DFT (PBE) gives AlB2-type ScB2 (P6/mmm) (+1.5% shear strain between [11-20] and [0001]) a density of states within about 0.2 eV of the Fermi energy of 0.304 states/eV per atom and an average Fermi velocity of 6.027 10⁵ m/s.

PW91 predicts that L12 Pt₃Zn has a density of states within about 0.2 eV of the Fermi energy of 0.849 states/eV per atom and an average Fermi velocity of 4.500 10⁵ m/s.

r2SCAN meta-GGA gives ScZn (No. 227) (fixed LiZn cell) a density of states within about 0.2 eV of the Fermi energy of 1.738 states/eV per atom, an average Fermi velocity of 2.100 10⁵ m/s, a direction-averaged Drude plasma frequency of 4.737 eV and an orientation-averaged ρλ product of 6.077 10⁻¹⁶ Ω m².

DFT (PBE) gives gamma-TiAl (P4/mmm) (+1.5% biaxial strain in the (001) plane) a density of states within about 0.2 eV of the Fermi energy of 0.930 states/eV per atom, an average Fermi velocity of 3.630 10⁵ m/s, a direction-averaged Drude plasma frequency of 4.732 eV, a Drude ħω_p (ab-plane component) of 4.893 eV, a c-axis Drude plasma frequency of 4.393 eV and an orientation-averaged ρλ product of 9.040 10⁻¹⁶ Ω m².

DFT (PBE) gives beta-brass (CuZn) (No. 221) (+2% isotropic strain within the (111) plane) a density of states within about 0.2 eV of the Fermi energy of 0.247 states/eV per atom and an average Fermi velocity of 12.93 10⁵ m/s.

r2SCAN meta-GGA predicts that hexagonal close-packed Zr has a density of states within about 0.2 eV of the Fermi energy of 0.851 states/eV per atom, an average Fermi velocity of 3.755 10⁵ m/s, a direction-averaged Drude plasma frequency of 4.074 eV, a Drude ħω_p (ab-plane component) of 3.945 eV, a c-axis Drude plasma frequency of 4.319 eV and an orientation-averaged ρλ product of 14.51 10⁻¹⁶ Ω m².

DFT (PBE) predicts that Ca₃GeAs (No. 221) has a density of states within about 0.2 eV of the Fermi energy of 0.937 states/eV per atom, a GH of 18.82 GPa, a VRH Young's modulus of 47.28 GPa, an elastic constant C11 of 78.07 GPa, an elastic constant C12 of 9.41 GPa and an elastic constant C44 of 12.29 GPa.

PBEsol+D3(BJ) gives Li3Al2 (R-3m) a density of states within about 0.2 eV of the Fermi energy of 0.188 states/eV per atom.

DFT (PBEsol) gives ZnSe (Fm-3m) (remark: doubtful) a density of states within about 0.2 eV of the Fermi energy of 0.285 states/eV per atom.

DFT-LDA gives WMoGe (No. 156) (remark: doubtful) a density of states within about 0.2 eV of the Fermi energy of 0.696 states/eV per atom.

DFT (PBE) predicts that YNiC2 (Amm2) has a density of states within about 0.2 eV of the Fermi energy of 0.321 states/eV per atom and an average Fermi velocity of 3.546 10⁵ m/s.

WC gives MoPt (Pmma) a density of states within about 0.2 eV of the Fermi energy of 0.730 states/eV per atom and an average Fermi velocity of 3.769 10⁵ m/s.

r2SCAN meta-GGA gives fcc Ca (Fm-3m) a density of states within about 0.2 eV of the Fermi energy of 1.162 states/eV per atom, a direction-averaged Drude plasma frequency of 4.641 eV and an orientation-averaged ρλ product of 12.75 10⁻¹⁶ Ω m².

r2SCAN meta-GGA predicts that TiP-type ZrAs (+2% isotropic strain within the (0001) plane) has a density of states within about 0.2 eV of the Fermi energy of 0.350 states/eV per atom, an energy relative to the unstrained structure of 9.469 meV per atom and a ⟨σ∥⟩ (tension positive) of 3.626 GPa.

DFT (PBEsol) predicts that ZrWN (No. 129) has a density of states within about 0.2 eV of the Fermi energy of 0.877 states/eV per atom.

DFT (PBE) predicts that IrCu (P4/mmm) (on the lattice of NiCu) has a density of states within about 0.2 eV of the Fermi energy of 1.207 states/eV per atom and an average Fermi velocity of 4.177 10⁵ m/s.

DFT (PBEsol) gives WVC₂ (No. 187) a density of states within about 0.2 eV of the Fermi energy of 0.498 states/eV per atom, an average Fermi velocity of 4.807 10⁵ m/s, a GH of 102.7 GPa, a VRH Young's modulus of 275.4 GPa, a direction-averaged Drude plasma frequency of 5.639 eV and a Drude ħω_p (ab-plane component) of 4.347 eV.

r2SCAN+SOC predicts that TiWMoC₂ (No. 160) has a density of states within about 0.2 eV of the Fermi energy of 0.654 states/eV per atom.

DFT (PBE) predicts that B2 AuZn (Pm-3m) (at 10 GPa) has a density of states within about 0.2 eV of the Fermi energy of 0.227 states/eV per atom and an average Fermi velocity of 15.09 10⁵ m/s.

In experiments on Ag (Fm-3m), the plasma energy is 9.02 eV (Drude fit to optical data), the plasma energy is 9.1 eV (300 K, infrared Drude fit) and the plasma energy is 9.2 eV (Drude plasma energy). DFT (PBEsol) gives hcp Ag (P63/mmc) (started as hcp) a density of states within about 0.2 eV of the Fermi energy of 0.290 states/eV per atom, a direction-averaged Drude plasma frequency of 9.042 eV, a Drude ħω_p (ab-plane component) of 9.021 eV, a c-axis Drude plasma frequency of 9.084 eV, an orientation-averaged ρλ product of 8.228 10⁻¹⁶ Ω m² and a product of resistivity and electron mean free path in the ab plane of 8.023 10⁻¹⁶ Ω m².

r2SCAN meta-GGA predicts that B2 LiAg (+1% isotropic strain within the (110) plane) has a density of states within about 0.2 eV of the Fermi energy of 0.276 states/eV per atom, an average Fermi velocity of 10.75 10⁵ m/s, a direction-averaged Drude plasma frequency of 7.676 eV, an orientation-averaged ρλ product of 9.902 10⁻¹⁶ Ω m², an energy relative to the unstrained structure of 0.534 meV per atom and a ⟨σ∥⟩ (tension positive) of 0.589 GPa.

r2SCAN meta-GGA gives kotulskite (PdTe) (No. 194) a density of states within about 0.2 eV of the Fermi energy of 0.535 states/eV per atom, a direction-averaged Drude plasma frequency of 5.645 eV, a Drude ħω_p (ab-plane component) of 5.088 eV, a c-axis Drude plasma frequency of 6.619 eV, an orientation-averaged ρλ product of 10.45 10⁻¹⁶ Ω m² and a product of resistivity and electron mean free path in the ab plane of 13.35 10⁻¹⁶ Ω m².

DFT (PBEsol) gives HfTiN (No. 31) a density of states within about 0.2 eV of the Fermi energy of 0.452 states/eV per atom, a GH of 110.1 GPa, a VRH Young's modulus of 279.9 GPa, a direction-averaged Drude plasma frequency of 3.691 eV, an orientation-averaged ρλ product of 14.31 10⁻¹⁶ Ω m² and a Poisson's ratio (Voigt–Reuss–Hill average) of 0.271.

vdW-DF-cx gives half-Heusler LiInGe a density of states within about 0.2 eV of the Fermi energy of 0.035 states/eV per atom.

DFT (PBE) predicts that NiCuAl (No. 107) has a density of states within about 0.2 eV of the Fermi energy of 0.449 states/eV per atom and an average Fermi velocity of 6.552 10⁵ m/s.

r2SCAN meta-GGA gives hexagonal close-packed La a density of states within about 0.2 eV of the Fermi energy of 1.782 states/eV per atom, a direction-averaged Drude plasma frequency of 4.885 eV, a Drude ħω_p (ab-plane component) of 4.574 eV, a c-axis Drude plasma frequency of 5.454 eV, an orientation-averaged ρλ product of 9.577 10⁻¹⁶ Ω m² and a product of resistivity and electron mean free path in the ab plane of 11.58 10⁻¹⁶ Ω m².

DFT (PBEsol) predicts that NiAs-type PtSn (No. 194) (ε_biax = -3.6% in the (0001) plane, all other strains zero) has a density of states within about 0.2 eV of the Fermi energy of 0.343 states/eV per atom, an average Fermi velocity of 9.823 10⁵ m/s, a direction-averaged Drude plasma frequency of 7.542 eV, a Drude ħω_p (ab-plane component) of 8.175 eV, a c-axis Drude plasma frequency of 6.082 eV and an orientation-averaged ρλ product of 9.885 10⁻¹⁶ Ω m².

WC gives AuIn2 (Fm-3m) (at 2 GPa) a density of states within about 0.2 eV of the Fermi energy of 0.340 states/eV per atom and an average Fermi velocity of 11.74 10⁵ m/s.

DFT (PBEsol) predicts that CaRh₂P₂ (No. 139) has a density of states within about 0.2 eV of the Fermi energy of 0.566 states/eV per atom, a direction-averaged Drude plasma frequency of 3.039 eV, a Drude ħω_p (ab-plane component) of 2.488 eV, a c-axis Drude plasma frequency of 3.914 eV, an orientation-averaged ρλ product of 20.08 10⁻¹⁶ Ω m² and a product of resistivity and electron mean free path in the ab plane of 28.41 10⁻¹⁶ Ω m².

vdW-DF-cx gives Hf2TiC3 (P-3m1) a density of states within about 0.2 eV of the Fermi energy of 0.146 states/eV per atom.

DFT-LDA gives epsilon-HfH₂ (No. 139) (+0.8% isotropic strain within the (001) plane) a density of states within about 0.2 eV of the Fermi energy of 0.152 states/eV per atom, an average Fermi velocity of 5.397 10⁵ m/s, a direction-averaged Drude plasma frequency of 4.128 eV, a Drude ħω_p (ab-plane component) of 4.081 eV, a c-axis Drude plasma frequency of 4.219 eV and an orientation-averaged ρλ product of 18.75 10⁻¹⁶ Ω m².

DFT (PBE) gives full-Heusler LiPd₂Ge a density of states within about 0.2 eV of the Fermi energy of 0.461 states/eV per atom and an average Fermi velocity of 6.975 10⁵ m/s.